{"compound": "CC(O)CHC(O)O adsorbed on the Rh (100) facet", "method": "rev-vdW-DF2", "net Bader charge of the adsorbate [e]": -1.22, "Δφ on adsorption at 1.16 nm² per adsorbate [eV]": 0.50, "highest adsorbate normal-mode frequency (harmonic approximation) [1/cm]": 3061}
{"compound": "SiH3 adsorbed on Si-terminated Mo3Si(110) precovered with 17.7 O per nm²", "system": "1.35 nm² cell", "method": "rev-vdW-DF2", "remark": "the surface itself rearranges; the layer rearranges into a lower form than its reference; the layer has a lower arrangement that the search missed; may include a further rebuilding of the surface", "net Bader charge of the adsorbate [e]": 0.44, "Δφ on adsorption [eV]": -0.13, "highest adsorbate normal-mode frequency (harmonic approximation) [1/cm]": 2181}
{"compound": "PtCl2(CO)2 on PtSi(011) (axes b < a < c), Si termination, precovered with 17.7 Pt per nm²", "system": "1.58 nm² cell", "method": "rev-vdW-DF2", "remark": "the surface itself rearranges; an adsorbed state may be short-lived", "net Bader charge of the adsorbate [e]": -0.46, "Δφ on adsorption [eV]": 0.34, "highest adsorbate normal-mode frequency (harmonic approximation) [1/cm]": 1878}
{"compound": "H adatom on Ru(10-15) precovered with 11.8 B atoms per nm²", "system": "1.35 nm² cell", "method": "rev-vdW-DF2", "net Bader charge of the adsorbate [e]": -0.23, "Δφ on adsorption [eV]": 0.00, "highest adsorbate normal-mode frequency (harmonic approximation) [1/cm]": 1132}
{"compound": "Cl-precovered (9.6 atoms/nm²) Si termination of tetragonal WSi2(112) with one H adatom added", "system": "1.24 nm² cell", "method": "rev-vdW-DF2", "remark": "the surface itself rearranges; the layer rearranges into a lower form than its reference; the search may have missed a lower arrangement of the layer; may include a further rebuilding of the surface", "net Bader charge of the adsorbate [e]": -0.64, "Δφ on adsorption [eV]": 0.04, "highest adsorbate normal-mode frequency (harmonic approximation) [1/cm]": 1757}
{"compound": "MoCp2Cl2 adsorbed on Mo(110) precovered with 24.0 B per nm²", "system": "1.75 nm² cell", "method": "rev-vdW-DF2", "remark": "the search may have missed a lower arrangement of the layer", "net Bader charge of the adsorbate [e]": 0.11, "Δφ on adsorption [eV]": -0.97, "highest adsorbate normal-mode frequency (harmonic approximation) [1/cm]": 3175}
{"compound": "Cu(P(CH3)3)(acac) adsorbed on Al-terminated θ-CuAl2(001) precovered with 16.4 H per nm²", "system": "1.83 nm² cell, acac: acetylacetonate", "method": "rev-vdW-DF2", "remark": "the surface itself rearranges; a bond is so stretched that an adsorbate may be little more than its pieces; the layer rearranges into a higher form than its reference, and a lower one may exist; an adsorbed state may be short-lived; it may split as it lands; may include a further rebuilding of the surface", "net Bader charge of the adsorbate [e]": -2.21, "Δφ on adsorption [eV]": -1.51, "highest adsorbate normal-mode frequency (harmonic approximation) [1/cm]": 3066}
{"compound": "Al/Ru-terminated RuAl(110) with adsorbed CCHCHC", "method": "rev-vdW-DF2", "net Bader charge of the adsorbate [e]": -1.42, "Δφ on adsorption at 1.01 nm² per adsorbate [eV]": -0.29, "highest adsorbate normal-mode frequency (harmonic approximation) [1/cm]": 3048}
{"compound": "RuO4 on the GaN(0001) surface with 3/4 ML NH2 and 1/4 ML NH3 on the top Ga atoms", "system": "coverage 0.95 per nm², intact", "method": "r2SCAN+rVV10", "remark": "the gap nearly closes, so it's sensitive to the cell and method; the slab has an unscreened polarization field", "net Bader charge of the adsorbate [e]": -0.12, "adsorption-induced vacuum level shift [eV]": 0.36}